Computed values

| compound | space group | functional | result |
|---|---|---|---|
| K₂NaPu₃O₁₂ | R3̄m | r2SCAN+U | magnetization 0.040 T |
| Eu₂F₅ | C2/c | DFT-r2SCAN | magnetization 1.50 T; spin polarization P at the Fermi energy 100 % |
| KPuO₂ | R3̄m | DFT-r2SCAN | magnetization 0.84 T |
| Y2Co5Ga2 | R-3m | DFT-r2SCAN | magnetization 0.22 T; spin polarization P at the Fermi energy -19 % |
| Ti₅Pd₆Sn | Immm | DFT-r2SCAN | magnetization 0.31 T; spin polarization P at the Fermi energy 13 % |
| Zr₅Sb₃ | P6₃/mcm | DFT-r2SCAN | magnetization 0.085 T; spin polarization P at the Fermi energy 23 % |
| CeIn2GaBr6 | P21/c | r2SCAN+U | magnetization 0.033 T |
| Ag₂ZnFeO₄ | P2/m | r2SCAN+U | magnetization 0.49 T; spin polarization P at the Fermi energy 56 % |
| CoNi₂Pd₆ | Fmmm | DFT-r2SCAN | magnetization 0.57 T; spin polarization P at the Fermi energy -71 % |
| ZnV₃O(PO₄)₃ | P2₁/m | r2SCAN+U | magnetization 0.10 T |
| Ba₄AlSn₃ | Pmm2 | DFT-r2SCAN | magnetization 0.021 T; spin polarization P at the Fermi energy -39 % |
| LaY₃Mg₄ | P4/mmm | DFT-r2SCAN | magnetization 0.007 T; spin polarization P at the Fermi energy -6 % |
| EuCrAmSnO6 | F-43m | r2SCAN+U | magnetization 0.94 T; spin polarization P at the Fermi energy 100 % |
| Tl3InCr2Se6 | C2/m | r2SCAN+rVV10 | magnetization 0.24 T; spin polarization P at the Fermi energy 62 % |
| Ce₂AuP₂O | P1̄ | DFT-r2SCAN | magnetization 0.19 T |
| SrRh₂As₂ | P4/nmm | DFT-r2SCAN | magnetization 0.040 T; spin polarization P at the Fermi energy 15 % |
| Ba₄MnSn₃O₁₂ | Im3̄m | r2SCAN+U | magnetization 0.13 T |
| V₂CrCo | P4/mmm | DFT-r2SCAN | magnetization 0.26 T; spin polarization P at the Fermi energy 80 % |
| Sr7CaMn5Ti3O24 | Cm | r2SCAN+U | magnetization 0.078 T |
| CrTa3(PO4)6 | R3 | r2SCAN+U | magnetization 0.074 T |
| Ca₃PtO₆ | R3̄ | DFT-r2SCAN | magnetization 0.17 T; spin polarization P at the Fermi energy -100 % |
| Na3(CO3)2 | Pnnm | DFT-r2SCAN | magnetization 0.087 T; spin polarization P at the Fermi energy -100 % |
| La₆PtP₂Se₃ | C2/m | r2SCAN+rVV10 | magnetization 0.018 T; spin polarization P at the Fermi energy -1 % |
| B2 TiCo | Pm-3m | DFT-r2SCAN | magnetization 0.39 T; spin polarization P at the Fermi energy 66 % |